Simulation summary

When Al solute atom at the [1-10]-axis Σ3 symmetric tilt CSL boundary on the (111) plane of bcc W (solute swapped for a W atom 2.0 Å from the plane of the boundary, one per 0.70 nm² of boundary area) is calculated with r²SCAN (remark: this method missed its lab check), the segregation energy ΔE_seg from a bulk W substitutional site (negative if bound) is -0.27 eV.